First-principles data

formula & space group & system & method & mean outward shift of the defect site's first shell of neighbours [Å] & largest shift of a host atom [Å] \\
\hline
α-GaN & - & neutral gallium vacancy (VGa), supercell of 36 atoms & GGA-PBEsol & 0.186 & 0.198 \\
trigonal ScGe2SbTe5 & #156 & neutral scandium vacancy (VSc), supercell of 36 atoms & rVV10 & -0.041 & 0.759 \\
monoclinic InGaAl4N6 & #8 & neutral aluminum vacancy (VAl) (site 1 of 4), supercell of 24 atoms & r²SCAN & 0.173 & 0.215 \\
trigonal SbI3 & #162 & neutral iodine vacancy (VI), supercell of 24 atoms & PBE+D3(BJ) & -0.219 & 0.310 \\
triclinic ordered Sn0.3Ge0.4Si0.3 & #1 & neutral tin-on-germanium antisite defect (SnGe) (next to 2 Ge, 1 Si and 1 Sn), supercell of 30 atoms & r²SCAN & 0.128 & 0.141 \\
Rb4TiSe4 & P-43m & neutral Ti vacancy, 36-atom cell & GGA-PBEsol & 0.711 & 0.711 \\
monoclinic ordered Zr0.5Ti0.5S2 & #11 & neutral sulfur vacancy (VS) (next to 1 Ti and 2 Zr), supercell of 24 atoms & GGA-PBEsol & 0.287 & 0.476 \\
orthorhombic ordered TiSi0.75Ge0.25 & #69 & neutral titanium vacancy (VTi) (site 1 of 2), supercell of 32 atoms & GGA-PBE & -0.025 & 0.176 \\
cubic Cs2FeCdC6N6 & #225 & neutral carbon-on-nitrogen antisite defect (CN), supercell of 32 atoms & GGA-PBE & 0.061 & 0.188 \\
trigonal ordered In0.5Al0.5Sb0.5As0.5 & #156 & neutral aluminum vacancy (VAl) (next to 4 As), supercell of 36 atoms & r²SCAN & 0.168 & 0.287 \\
bridgmanite (MgSiO3) & #62 & neutral silicon-on-magnesium antisite defect (SiMg), supercell of 40 atoms & GGA-PBEsol & 0.079 & 0.171 \\
RuRhCoAl3 & Amm2 & neutral Al vacancy (next to 6 Al, 2 Co, 2 Rh and 4 Ru), 24-atom cell & GGA-PBEsol & -0.020 & 0.076 \\
trigonal Ga2NP & #156 & neutral phosphorus-on-nitrogen antisite defect (PN), biaxially strained by -4.5% in the (0001) plane, cell of 36 atoms & GGA-PBE & 0.274 & 0.363 \\
trigonal Li5CuCl6 & #156 & neutral lithium vacancy (VLi) (site 3 of 5), supercell of 36 atoms & GGA-PBE & 0.172 & 0.875 \\
cubic Ba2TiSnO6 & #225 & neutral oxygen vacancy (VO), supercell of 30 atoms & LDA & -0.002 & 0.244 \\
rhombohedral ordered Cd0.5Zn0.5SnO3 & #146 & neutral zinc-on-cadmium antisite defect (ZnCd), supercell of 40 atoms & GGA-PBEsol & -0.099 & 0.152 \\